pyrite-type zinc disulfide, calculated at 300 K
functional: r²SCAN
cubic anharmonic force as a percentage of the harmonic force at classical thermal displacements: 18
percent of heat-carrying phonon scattering due to four-phonon processes: 12
percentage of κ_lat carried by phonon coherences: 9

Ag₂GaBO₄ (No. 82)
functional: r²SCAN
powder d_eff: 11.0 pm/V
largest nonlinear optical coefficient d with fundamental and second harmonic polarised in the same direction: 15.0 pm/V
nonlinear optical Miller delta δ_M: 0.254 pm/V

HfP₂S₆ (No. 146), calculated at 600 K
functional: r²SCAN+rVV10
cubic anharmonic force as a percentage of the harmonic force at classical thermal displacements: 22
percent of heat-carrying phonon scattering due to four-phonon processes: 11
percentage of κ_lat carried by phonon coherences: 4

Ba₃Y₄O₉ (No. 155), holes in the valence band
functional: HSE06 + SOC
remark: The holes are so heavy that they may hop rather than move in bands, which the calculation assumes
S (300 K, doping 1e+18 cm⁻³): 709 μV K⁻¹
S (300 K, doping 1e+19 cm⁻³): 512 μV K⁻¹
S (300 K, doping 1e+20 cm⁻³): 322 μV K⁻¹
S (300 K, doping 1e+21 cm⁻³): 159 μV K⁻¹

α-lithium nitridovanadate
functional: r²SCAN
Fröhlich coupling constant α_h: 2.0
Fröhlich coupling constant α_e: 2.4

MgGa₂Te₂Se₂ (No. 5)
functional: r²SCAN and r²SCAN+rVV10
ε_∞: 6.87
phonon contribution to the static permittivity: 2.78
index of refraction: 2.62
birefringence magnitude: 0.057
electronic zero-frequency reflectivity R(0): 0.200
electronic polarizability: 31.5 Å³ per formula unit

Ba₄GeI₄ (No. 12)
functional: r²SCAN+rVV10
phonon free energy F_ph(50 K): 11 meV atom⁻¹
phonon free energy F_ph(100 K): 1 meV atom⁻¹
phonon free energy F_ph(200 K): -36 meV atom⁻¹
phonon free energy F_ph(298 K): -86 meV atom⁻¹
phonon free energy F_ph(600 K): -281 meV atom⁻¹
phonon free energy F_ph(1000 K): -601 meV atom⁻¹

Tb(HCO2)3 (R3m), holes
functional: HSE
maximum PF/τ at 300 K: 51 ×10¹⁰ W/(m K² s)
maximum PF/τ at 600 K: 77 ×10¹⁰ W/(m K² s)
maximum PF/τ at 900 K: 91 ×10¹⁰ W/(m K² s)